Q: What does r2SCAN give for AgVSb (P4/nmm, #129)?
A: The V spin moment magnitude (with SOC) is 1.44 μB.

Q: What does r2SCAN+rVV10 give for OsCs2I2Cl4 (I4/mmm, #139)?
A: The Os spin moment magnitude (with SOC) is 1.08 μB.

Task: estimate the r2SCAN+rVV10 result for PuMgTlCl6 (P-31c, #163).
Answer: Pu spin moment magnitude (with SOC) 4.55 μB and total spin magnetization with SOC 4.86 μB per formula unit

Q: What does r2SCAN give for InTi2Sb3 (P-4m2, #115)?
A: The Ti spin moment magnitude (with SOC) is 0.37 μB.

Q: What does r2SCAN give for OsLi7O6 (P1, #1)?
A: The Os spin moment magnitude (with SOC) is 1.35 μB.

Q: What does r2SCAN+U+rVV10 give for CuPbAg2Br6 (P1, #1)?
A: The Cu spin moment magnitude (with SOC) is 0.33 μB and the total spin magnetization with SOC is 0.91 μB per formula unit.

Task: estimate the r2SCAN+rVV10 result for Cr4AlLiTe8 (F-43m, #216).
Answer: Cr spin moment magnitude (with SOC) 3.14 μB, Te spin moment magnitude (with SOC) 0.13 μB and total spin magnetization with SOC 12.01 μB per formula unit

Q: What does r2SCAN give for Li3Bi2NpSe6 (C2/m)?
A: The Np spin moment magnitude (with SOC) is 3.58 μB.

Task: estimate the r2SCAN+U+rVV10 result for NiRe2O8·4H2O (P-1, #2).
Answer: Ni spin moment magnitude (with SOC) 1.72 μB and total spin magnetization with SOC 2.00 μB per formula unit

Q: What does r2SCAN give for FePt8Cu2 (C2/m)?
A: The Fe spin moment magnitude (with SOC) is 3.50 μB and the Pt spin moment magnitude (with SOC) is 0.13 μB.

Q: What does r2SCAN give for Mo4GaTe4S4 (F-43m, #216)?
A: The Mo spin moment magnitude (with SOC) is 0.17 μB and the total spin magnetization with SOC is 0.99 μB per formula unit.

Task: estimate the r2SCAN+rVV10 result for NpIClF (R3m, #160).
Answer: Np spin moment magnitude (with SOC) 3.38 μB and total spin magnetization with SOC 3.88 μB per formula unit

Q: What does r2SCAN give for Sc2Ti2Sn2O (I4/mmm)?
A: The Ti spin moment magnitude (with SOC) is 0.69 μB.

Task: estimate the r2SCAN result for Ir8Mn (I4/mmm, #139).
Answer: Mn spin moment magnitude (with SOC) 3.30 μB, Ir spin moment magnitude (with SOC) 0.24 μB and total spin magnetization with SOC 1.32 μB per formula unit

Task: estimate the r2SCAN+U result for Ba2NpPuO6 (C2/m).
Answer: Np spin moment magnitude (with SOC) 2.47 μB and Pu spin moment magnitude (with SOC) 3.39 μB

Task: estimate the r2SCAN+rVV10 result for NiScInTe3 (Cmcm).
Answer: Ni spin moment magnitude (with SOC) 0.43 μB

Task: estimate the r2SCAN+U result for ReCrPbO6 (P312, #149).
Answer: Cr spin moment magnitude (with SOC) 2.37 μB

Q: What does r2SCAN give for PuCu2Li2Se4 (C2/m, #12)?
A: The Pu spin moment magnitude (with SOC) is 4.13 μB.

Task: estimate the r2SCAN result for Na3CmO4 (Fmmm, #69).
Answer: magnitude of the Cm spin magnetic moment with spin-orbit coupling 4.68 μB, O spin moment magnitude (with SOC) 0.14 μB and total spin magnetization with SOC 4.85 μB per formula unit

Q: What does r2SCAN give for Fr2RbNbF6 (Fm-3m)?
A: The Nb spin moment magnitude (with SOC) is 0.99 μB.

Task: estimate the r2SCAN result for PtNiCoNb (Pmmm, #47).
Answer: Co spin moment magnitude (with SOC) 1.13 μB

Q: What does r2SCAN give for PtNi6V (P-6m2, #187)?
A: The V spin moment magnitude (with SOC) is 0.94 μB, the Ni spin moment magnitude (with SOC) is 0.30 μB, the Pt spin moment magnitude (with SOC) is 0.19 μB and the total spin magnetization with SOC is 0.76 μB per formula unit.

Q: What does r2SCAN+U give for UAgLiCl6 (P-31c, #163)?
A: The U spin moment magnitude (with SOC) is 1.78 μB and the total spin magnetization with SOC is 1.90 μB per formula unit.

Task: estimate the r2SCAN result for Au2EuCaGe2 (Imm2, #44).
Answer: Eu spin moment magnitude (with SOC) 6.78 μB and total spin magnetization with SOC 7.13 μB per formula unit